DFT results

* ordered Hf$_{0.5}$Zr$_{1.5}$N (space group Cmmm), neutral missing nitrogen atom (site 3 of 3), vs. pure elements, 24 atoms/cell: r²SCAN formation energy 4.32 eV
* As9Se2S4 (space group P-1): HSE06+D3(BJ) (remark: doubtful: it includes the strain energy of another functional's geometry) mixing enthalpy with respect to R$\bar{3}$m As$_{3}$Se$_{2}$ and R$\bar{3}$m As$_{3}$S$_{2}$ 1.649 meV/atom
* Ba$_{3}$BiNa$_{3}$Sb$_{2}$ (space group P$\bar{6}$2m): HSE calculated band-gap energy 1.26 eV
* Ti3GaC (space group P4/mbm), (100) surface, 11.6 Å film: HSE workfunction 2.64 eV